crystal & space group & case & theory & remark & result & observed \\
\hline
intermetallic RaAgAu & P-6m2 & wavelength: 633, thickness: 10 & r2SCAN & - & lowest of the three principal plasma energies 3.09 eV; ratio of the second-largest to the largest principal plasma energy 1; reflectance R at λ = 633 nm 54 %; Q$_{LSP}$ (−ε′/ε″) at 633 nm 0.30; CIELAB lightness 80; a* -4 & - \\
CsPbClF2 & P3m1 & - & PBEsol & - & e$_{33}$,max 0.39 C/m2; piezoelectric charge coefficient d$_{33}$ along the direction of its maximum 28.7 pC/N; largest g$_{33}$ over all crystal orientations 190.0 mV m/N; maximum shear piezoelectric coefficient 56.6 pC/N; piezoelectric d coefficient for hydrostatic loading 0.1 pC/N; maximum electromechanical coupling coefficient k_t² 2.8 % & - \\
lithium bismuth oxide (LiBiO$_{2}$) & Pmn2$_{1}$ & - & r2SCAN & - & electron band mass 0.35 m0 & - \\
nickel palladium telluride (NiPdTe) & Pnma & - & r2SCAN & - & formation enthalpy -0.24 eV per atom & - \\
NaBiSe2 & I41/amd & - & r2SCAN+rVV10 & without LO-TO splitting & top zone-centre optical mode 192 cm-1 & - \\
chalcopyrite ZnGeAs$_{2}$ & - & - & HSE06 & - & calculated minimum direct band gap 1.12 eV & band gap = 1.15 eV (chalcopyrite, at Γ) \\
H2O2 & P41212 & - & HSE06, of the electrons alone, at long wavelengths & - & optical anisotropy Δn 0.010; refractive index 1.433 & - \\
intermetallic Li$_{6}$Cd$_{5}$ & Ibam & - & PBEsol & - & magnetization M 0.00 Bohr magnetons per atom & - \\
κ-AlCo$_{3}$C & Pm-3m & - & r2SCAN & - & magnetization M 0.57 Bohr magnetons per atom & - \\
hafnium zirconium mercury boride (Hf2ZrHgB4) & No. 187 & - & r2SCAN & - & magnetization M 0.00 Bohr magnetons per atom & - \\
NbSe$_{2}$I$_{2}$ & C2/m & - & optB86b-vdW & - & magnetization M 0.00 Bohr magnetons per atom & - \\
sodium scandium selenide (NaScSe$_{2}$) & R-3m & - & r2SCAN+rVV10 & - & V/N 22.6 Å3/atom & - \\